{"compound": "RhNiAl", "space_group": "P3m1", "method": "vdW-DF-cx", "mean density of states in a window of roughly ±0.2 eV centred on EF [states/eV per atom]": 1.150, "spin polarization around the Fermi energy [%]": -7.92, "largest local spin magnetic moment μ_spin [Bohr magnetons]": 0.325}
{"compound": "AuIrMnV", "space_group": "Pmmm, orthorhombic", "method": "N12", "remark": "doubtful", "mean density of states in a window of roughly ±0.2 eV centred on EF [states/eV per atom]": 0.580, "avg. Fermi velocity vF [10⁵ m/s]": 3.364, "spin polarization around the Fermi energy [%]": -53.35, "largest local spin magnetic moment μ_spin [Bohr magnetons]": 2.806}
{"compound": "Al3BInSb5", "space_group": "R3m, rhombohedral", "method": "DFT-LDA", "mean density of states in a window of roughly ±0.2 eV centred on EF [states/eV per atom]": 0.045}
{"compound": "Au2BaGe", "space_group": "P63/mmc, hexagonal", "method": "HISS", "mean density of states in a window of roughly ±0.2 eV centred on EF [states/eV per atom]": 0.311}
{"compound": "MgFeIrSn", "space_group": "F-43m", "method": "WC", "mean density of states in a window of roughly ±0.2 eV centred on EF [states/eV per atom]": 1.062, "avg. Fermi velocity vF [10⁵ m/s]": 2.520, "spin polarization around the Fermi energy [%]": -67.99, "largest local spin magnetic moment μ_spin [Bohr magnetons]": 0.568}
{"compound": "InYZn4", "space_group": "Cmmm, orthorhombic", "method": "r2SCAN meta-GGA", "mean density of states in a window of roughly ±0.2 eV centred on EF [states/eV per atom]": 0.281}
{"compound": "SnTe3", "space_group": "P4/nmm, tetragonal", "system": "relaxed from P21/m", "method": "DFT-LDA", "mean density of states in a window of roughly ±0.2 eV centred on EF [states/eV per atom]": 0.460, "ΔE (vs. P4/nmm phase) [meV atom⁻¹]": 0.00}
{"compound": "CuIn4Ir3La2", "space_group": "P-4m2, tetragonal", "method": "r2SCAN meta-GGA", "mean density of states in a window of roughly ±0.2 eV centred on EF [states/eV per atom]": 0.650}
{"compound": "FeIrNbNi", "space_group": "Pmmm, orthorhombic", "method": "DFT-LDA", "mean density of states in a window of roughly ±0.2 eV centred on EF [states/eV per atom]": 0.651, "avg. Fermi velocity vF [10⁵ m/s]": 3.408, "spin polarization around the Fermi energy [%]": -43.40, "largest local spin magnetic moment μ_spin [Bohr magnetons]": 1.628}
{"compound": "As2Mg6Mn", "space_group": "P-62m, hexagonal", "system": "under uniaxial strain of -1.5% in the [0001] direction", "method": "PBEsol+SOC", "mean density of states in a window of roughly ±0.2 eV centred on EF [states/eV per atom]": 0.616, "largest local spin magnetic moment μ_spin [Bohr magnetons]": 3.395, "maximum on-site orbital magnetic moment (absolute value) [Bohr magnetons]": 0.031}
{"compound": "PtRu3", "space_group": "Imm2, orthorhombic", "system": "[100]–[010] shear strain: +4.5%", "method": "MS-PBEl", "mean density of states in a window of roughly ±0.2 eV centred on EF [states/eV per atom]": 1.020, "avg. Fermi velocity vF [10⁵ m/s]": 3.920}
{"compound": "inverse perovskite InNSc3", "system": "external pressure of 4.5 GPa", "method": "DFT-LDA", "mean density of states in a window of roughly ±0.2 eV centred on EF [states/eV per atom]": 0.456}